First-principles data

Task: estimate the r2SCAN result for strontium thioaluminate (SrAl₂S₄) (space group Cccm, no. 66).
Answer: heat of formation -1.7 eV atom⁻¹

Task: estimate the AM05 result for Ca3NbSn2O9 (space group P-3m1).
Answer: heat of formation -2.3 eV atom⁻¹

Task: estimate the optB86b-vdW result for MgY2HfO6 (space group R-3) (remark: doubtful: it includes the strain energy of another functional's geometry).
Answer: heat of formation -3.6 eV atom⁻¹

Task: estimate the LDA result for GaAl2P3 (space group P31m) (remark: doubtful: it includes the strain energy of another functional's geometry).
Answer: heat of formation -0.5 eV atom⁻¹

Task: estimate the LDA result for ordered Ge₀.₄Si₀.₆ (space group Imma, no. 74) (remark: doubtful: it includes the strain energy of another functional's geometry).
Answer: heat of formation 0.0 eV atom⁻¹

Q: What does rVV10 give for STe₂Ti (space group P2₁/m, no. 11)?
A: The heat of formation is -0.7 eV atom⁻¹.

Q: What does WC give for KN₂Ta (space group I4̄2d, no. 122)?
A: The heat of formation is -1.2 eV atom⁻¹.

Task: estimate the HSE06 result for BiLu₃O₆Sb₂ (space group C2/m, no. 12).
Answer: heat of formation -2.4 eV atom⁻¹